DFT results

MACE-MPA-0 (machine-learned potential) run on rhombohedral Al4C3, vanadium-on-aluminum substitution (4-fold site), 1 out of 36 finished: substitution energy = 0.0 eV
GGA-PBEsol run on Cu3Au-type PtCu3, bismuth-on-copper substitution, 1 out of 24 finished: substitution energy = 0.7 eV
GAM run on barium calcium fluoride Ba2CaF6 (space group Immm), strontium-on-barium substitution, 1 out of 8 (remark: doubtful: it includes the strain energy of another functional's geometry) finished: substitution energy = 0.0 eV
r²SCAN run on M-type LuTaO4 (space group C2/c), iron-on-tantalum substitution, 1 out of 4 finished: substitution energy = 7.9 eV
mBEEF run on Ba3SrNb2O9 (space group P-3m1), Na substituting for Ba (12-fold site), 1 in 9 (remark: doubtful: it includes the strain energy of another functional's geometry) finished: substitution energy = 5.3 eV
MACE-MPA-0 (machine-learned potential) run on ZrIrPtZn (space group I-4m2), Hf substituting for Zr, 1 in 8 finished: substitution energy = -0.3 eV
GGA-PBEsol run on rhombohedral ScCuO2, silicon-on-oxygen substitution, 1 out of 14 finished: substitution energy = 6.8 eV
MACE-MPA-0 (machine-learned potential) run on δ-AuSn (space group P63/mmc), Bi substituting for Au, 1 in 16 finished: substitution energy = 1.1 eV
HSE run on Ag3Cu2InSn2 intermetallic (space group Pm), gold-on-silver substitution (next to 2 Ag, 4 Cu, 2 In and 3 Sn), 1 out of 12 finished: substitution energy = -0.3 eV
DFT-LDA run on hexagonal GaN, rhodium-on-gallium substitution, 1 out of 18 (remark: doubtful: it includes the strain energy of another functional's geometry) finished: substitution energy = 5.1 eV
r2SCAN+D4 run on ordered HgS0.1Se0.1Te0.8 (space group P1), phosphorus-on-tellurium substitution (site 7 of 8), 1 out of 16 (remark: doubtful: it includes the strain energy of another functional's geometry) finished: substitution energy = 1.0 eV
GGA-PBEsol run on α-Ti3C2Si, sodium-on-silicon substitution, 1 out of 8 finished: substitution energy = 3.2 eV
PET-OMat-S (machine-learned potential) run on ZrGaSe (space group P4/nmm), S substituting for Se, 1 in 8 finished: substitution energy = -0.3 eV
PET-OMat-S (machine-learned potential) run on rock-salt SnSe (space group Fm-3m), manganese-on-tin substitution, 1 out of 16 finished: substitution energy = 0.4 eV
r²SCAN run on ordered Sc0.625Al0.375N (space group P-4), phosphorus-on-nitrogen substitution (next to 2 Al and 2 Sc), 1 out of 16 finished: substitution energy = 2.8 eV
HSE06+D3(BJ) run on Bi2Sb2STe5 (space group Cm), I substituting for Te (site 5 of 5), 1 in 15 (remark: doubtful: it includes the strain energy of another functional's geometry) finished: substitution energy = 0.1 eV
revTPSS run on Ta2Mo2CN (space group P-3m1), oxygen-on-carbon substitution, 1 out of 4 (remark: doubtful: it includes the strain energy of another functional's geometry) finished: substitution energy = -0.7 eV
r²SCAN run on Ni3AgCu4 intermetallic (space group Pmm2), indium-on-silver substitution, 1 out of 4 finished: substitution energy = -0.6 eV
GGA-PBEsol run on hafnium niobium carbide Hf3NbC4 (space group Cmmm), oxygen-on-carbon substitution (next to 4 Hf and 2 Nb), 1 out of 16 finished: substitution energy = -3.5 eV
SevenNet-0 (machine-learned potential) run on β-SnB4O7, aluminum-on-boron substitution (site 1 of 2), 1 out of 16 finished: substitution energy = -0.8 eV
r2SCAN+rVV10 run on Ga6P5Sb (space group Cm), lead-on-gallium substitution (site 1 of 4), 1 out of 18 finished: substitution energy = 1.7 eV
MACE-MPA-0 (machine-learned potential) run on silver mercury aluminum sulfide AgHg2AlS4 (space group I-42m), zinc-on-silver substitution, 1 out of 5 finished: substitution energy = -0.5 eV
optB88-vdW run on stannite Cu2CdGeSe4, gallium-on-copper substitution, 1 out of 8 (remark: doubtful: it includes the strain energy of another functional's geometry) finished: substitution energy = -0.1 eV
r2SCAN+rVV10 run on Ti2Mn2IrCoGe2 (space group P-4m2), iron-on-cobalt substitution, 1 out of 4 (remark: doubtful: it includes the strain energy of another functional's geometry) finished: substitution energy = 0.4 eV